Simulation summary

| Crystal | Case | Theory | Remark | Result |
|---|---|---|---|---|
| gas-phase proton-transfer reaction MoO2I2 + HCl → MoO2ClI + HI | - | PW6B95-D3(BJ)//ωB97X-D3(BJ) | the same calculation in ωB97M-V missed its lab check on activation energies | enthalpy of the singlet transition state relative to the separated reactants at 298 K 56.3 kJ/mol |
| gas-phase reaction Ni(dmap)2 → NiH(dmap) + CH3N(CH3)CH2C(CH3)O | dmap: 1-dimethylamino-2-propoxide | CCSD(T)//ωB97M-V | the same calculation in ωB97M-V missed its lab check on main-group barriers; the saddle lies below the separated products; a ground state's spin is unsure; the products need a change of spin | activation enthalpy ΔH‡ at 298 K, one step 166.8 kJ/mol |
| the gas-phase reaction BH2N(C(CH3)(NCH3))(CH3) → CH3NC(CH3)NCH2 + BH3 | - | PBE0-D3(BJ) | the same calculation in ωB97M-V missed its lab check on main-group barriers; the saddle lies below the separated products | activation enthalpy ΔH‡ at 298 K, one step 144.4 kJ/mol; entropy of activation at 298 K and 1 bar for a single step -28 J/(mol K) |
| gas-phase reaction Mo(NEtMe)6 → Mo(NHMe)(NEtMe)5 + C2H4 | - | r2SCAN-D4//PBE0-D3(BJ) | not checked against measurements; the program warned about an electronic state | ΔH‡_298K for a single step 242.7 kJ/mol |